1. alpha-Al2O3 [R-3c], Ce_{Al}: r²SCAN minimum Ce–O interatomic distance in charge state +1 2.06 angstrom, distance of the Ce atom from the lattice site, charge +1 0.43 angstrom, minimum Ce–O interatomic distance in charge state 0 2.12 angstrom, distance of the Ce atom from the lattice site, charge 0 0.52 angstrom
2. ferroelectric LiNbO3 [R3c], Ce on Li's site: HSE06 (remark: this charge state isn't settled) minimum Ce–O interatomic distance in charge state +1 2.24 angstrom, distance of the Ce atom from the lattice site, charge +1 0.60 angstrom, minimum Ce–O interatomic distance in charge state -1 2.21 angstrom, distance of the Ce atom from the lattice site, charge -1 0.53 angstrom, minimum Ce–O interatomic distance in charge state -2 2.22 angstrom, distance of the Ce atom from the lattice site, charge -2 0.54 angstrom
3. ferroelectric orthorhombic HfO2, Ce_{Hf}: HSE06 (remark: this charge state isn't settled) minimum Ce–O interatomic distance in charge state +2 2.08 angstrom, distance of the Ce atom from the lattice site, charge +2 0.15 angstrom, minimum Ce–O interatomic distance in charge state 0 2.10 angstrom, distance of the Ce atom from the lattice site, charge 0 0.10 angstrom, minimum Ce–O interatomic distance in charge state -1 2.20 angstrom, distance of the Ce atom from the lattice site, charge -1 0.12 angstrom
4. ZnInGaO4 [R3m], Ce_{Ga}: r²SCAN (remark: this charge state isn't settled) minimum Ce–O interatomic distance in charge state 0 2.19 angstrom, distance of the Ce atom from the lattice site, charge 0 0.09 angstrom
5. hexagonal La2O3 [P-3m1], Ce on La's site: HSE06 (remark: this charge state isn't settled) minimum Ce–O interatomic distance in charge state -2 2.34 angstrom, distance of the Ce atom from the lattice site, charge -2 0.13 angstrom